Computed values

When Hf₂NiGa (P4/mmm) is calculated with MACE-MPA-0 (machine-learned potential), the elastic constant C44 is 51.52 GPa, the Poisson's ratio (Hill average) is 0.355, the longitudinal speed of sound in a polycrystal is 3.898 km/s, the transverse speed of sound in a polycrystal is 1.848 km/s and the elastic Debye temperature is 239.8 K. We ran PET-OMat-S (machine-learned potential) on AgCuPbSiTe₄ (I4̄) and found that its elastic constant C44 is 4.73 GPa, its Poisson's ratio (Hill average) is 0.437, its longitudinal speed of sound in a polycrystal is 2.700 km/s, its transverse speed of sound in a polycrystal is 0.902 km/s and its elastic Debye temperature is 95.93 K. We ran PET-OMat-S (machine-learned potential) on Mn₂InSbO₆ (R3) (remark: not the ground state) and found that its elastic constant C44 is 59.02 GPa, its Poisson's ratio (Hill average) is 0.315, its longitudinal speed of sound in a polycrystal is 6.203 km/s, its transverse speed of sound in a polycrystal is 3.225 km/s and its elastic Debye temperature is 464.1 K. When Cs₂Mg₂Si₂O₇ (P3̄1m) is calculated with MACE-MPA-0 (machine-learned potential), the elastic constant C44 is 48.70 GPa, the Poisson's ratio (Hill average) is 0.271, the longitudinal speed of sound in a polycrystal is 6.077 km/s, the transverse speed of sound in a polycrystal is 3.408 km/s and the elastic Debye temperature is 478.0 K. We ran MACE-MPA-0 (machine-learned potential) on ordered Zr₀.₅Ti₀.₅Al₃ (P4/mmm) and found that its elastic constant C44 is 78.83 GPa, its Poisson's ratio (Hill average) is 0.256, its longitudinal speed of sound in a polycrystal is 7.196 km/s, its transverse speed of sound in a polycrystal is 4.119 km/s and its elastic Debye temperature is 536.8 K. We ran PET-MAD-S 1.6 (machine-learned potential) on CdMg₃STe₃ (R3m) and found that its elastic constant C44 is 12.94 GPa, its Poisson's ratio (Hill average) is 0.340, its longitudinal speed of sound in a polycrystal is 3.876 km/s, its transverse speed of sound in a polycrystal is 1.908 km/s and its elastic Debye temperature is 202.9 K. When TaMoW₆ (P4/mmm) is calculated with MACE-MPA-0 (machine-learned potential), the elastic constant C44 is 121.4 GPa, the Poisson's ratio (Hill average) is 0.326, the longitudinal speed of sound in a polycrystal is 5.497 km/s, the transverse speed of sound in a polycrystal is 2.792 km/s and the elastic Debye temperature is 367.9 K. We ran PET-OMat-S (machine-learned potential) on Sc₃CuGa₅ (P6̄2m) and found that its elastic constant C44 is 71.70 GPa, its Poisson's ratio (Hill average) is 0.252, its longitudinal speed of sound in a polycrystal is 5.135 km/s, its transverse speed of sound in a polycrystal is 2.958 km/s and its elastic Debye temperature is 377.1 K. We ran MACE-MPA-0 (machine-learned potential) on Nb₂MoRu₄Ir (P4/mmm) and found that its elastic constant C44 is 89.68 GPa, its Poisson's ratio (Hill average) is 0.349, its longitudinal speed of sound in a polycrystal is 5.528 km/s, its transverse speed of sound in a polycrystal is 2.659 km/s and its elastic Debye temperature is 357.6 K. When Tl₂Ga₂AlN₅ (R3m) is calculated with PBEsol, the elastic constant C44 is 53.17 GPa, the Poisson's ratio (Hill average) is 0.306, the longitudinal speed of sound in a polycrystal is 5.406 km/s, the transverse speed of sound in a polycrystal is 2.859 km/s and the elastic Debye temperature is 400.9 K. We ran PET-MAD-S 1.6 (machine-learned potential) on Y₂SbTe (R3̄m) and found that its elastic constant C44 is 42.08 GPa, its Poisson's ratio (Hill average) is 0.272, its longitudinal speed of sound in a polycrystal is 4.065 km/s, its transverse speed of sound in a polycrystal is 2.277 km/s and its elastic Debye temperature is 243.8 K. When Ca5Mg (P4/mmm) is calculated with PET-OMat-S (machine-learned potential), the elastic constant C44 is 15.63 GPa, the Poisson's ratio (Hill average) is 0.286, the longitudinal speed of sound in a polycrystal is 4.351 km/s, the transverse speed of sound in a polycrystal is 2.380 km/s and the elastic Debye temperature is 233.6 K. We ran MACE-MPA-0 (machine-learned potential) on Sc₂Zr₂Ag (I4/mmm) and found that its elastic constant C44 is 47.15 GPa, its Poisson's ratio (Hill average) is 0.297, its longitudinal speed of sound in a polycrystal is 4.472 km/s, its transverse speed of sound in a polycrystal is 2.402 km/s and its elastic Debye temperature is 284.0 K. We ran PBEsol on CoIn2 (I4/mcm) and found that its elastic constant C44 is 44.12 GPa, its Drude plasma energy (mean over directions) is 5.361 eV, its Drude plasma energy (in the basal plane) is 5.897 eV, its Drude plasma energy (along c) is 4.084 eV, its resistivity times mean free path, ρλ (mean over directions) is 9.716 10⁻¹⁶ Ω m² and its resistivity times mean free path, ρλ (in the basal plane) is 7.923 10⁻¹⁶ Ω m². When Y3RhIn2Al3 (P-62m) is calculated with PBEsol, the elastic constant C44 is 77.30 GPa, the Poisson's ratio (Hill average) is 0.233, the longitudinal speed of sound in a polycrystal is 5.202 km/s, the transverse speed of sound in a polycrystal is 3.069 km/s and the elastic Debye temperature is 365.5 K. When ordered NiGa₀.₅Al₀.₅ (Fm3̄m) is calculated with r2SCAN, the elastic constant C44 is 120.4 GPa and the Poisson's ratio (Hill average) is 0.337. When TlCuS (P4/nmm) is calculated with rVV10, the elastic constant C44 is 6.71 GPa, the Poisson's ratio (Hill average) is 0.383, the longitudinal speed of sound in a polycrystal is 2.471 km/s, the transverse speed of sound in a polycrystal is 1.077 km/s and the elastic Debye temperature is 130.0 K. We ran rev-vdW-DF2 on PdInSn (F4̄3m) and found that its elastic constant C44 is 25.96 GPa, its Poisson's ratio (Hill average) is 0.356, its longitudinal speed of sound in a polycrystal is 3.699 km/s, its transverse speed of sound in a polycrystal is 1.748 km/s and its elastic Debye temperature is 207.7 K. When Al5N4P (I-4m2) is calculated with PET-OMat-S (machine-learned potential), the elastic constant C44 is 114.0 GPa, the Poisson's ratio (Hill average) is 0.274, the Vickers hardness (empirical estimate) is 12.60 GPa, the longitudinal speed of sound in a polycrystal is 9.432 km/s, the transverse speed of sound in a polycrystal is 5.260 km/s and the elastic Debye temperature is 757.0 K. When Rb₃AuBr₂ (I4/mmm) is calculated with PET-OMat-S (machine-learned potential), the elastic constant C44 is 3.53 GPa, the Poisson's ratio (Hill average) is 0.272, the longitudinal speed of sound in a polycrystal is 2.132 km/s, the transverse speed of sound in a polycrystal is 1.194 km/s and the elastic Debye temperature is 112.1 K. We ran PET-OMat-S (machine-learned potential) on Mg₄Zn₃O₇ (I4/mmm) and found that its elastic constant C44 is 106.2 GPa, its Poisson's ratio (Hill average) is 0.267, its longitudinal speed of sound in a polycrystal is 7.484 km/s, its transverse speed of sound in a polycrystal is 4.222 km/s and its elastic Debye temperature is 651.2 K. We ran SevenNet-0 (machine-learned potential) on Pt₃In₂Te₂ (R3̄m) and found that its elastic constant C44 is 14.60 GPa, its Poisson's ratio (Hill average) is 0.402, its longitudinal speed of sound in a polycrystal is 2.696 km/s, its transverse speed of sound in a polycrystal is 1.093 km/s and its elastic Debye temperature is 130.1 K. When Ir₂NiAg₂ (R3̄m) is calculated with PET-OMat-S (machine-learned potential), the elastic constant C44 is 50.65 GPa, the Poisson's ratio (Hill average) is 0.320, the longitudinal speed of sound in a polycrystal is 4.367 km/s, the transverse speed of sound in a polycrystal is 2.246 km/s and the elastic Debye temperature is 303.9 K. When ScPdCoIn (F-43m) is calculated with HSE06, the elastic constant C44 is 81.16 GPa, the largest spin moment on one atom is 1.847 μB, the Poisson's ratio (Hill average) is 0.274, the longitudinal speed of sound in a polycrystal is 4.899 km/s, the transverse speed of sound in a polycrystal is 2.734 km/s and the elastic Debye temperature is 352.9 K.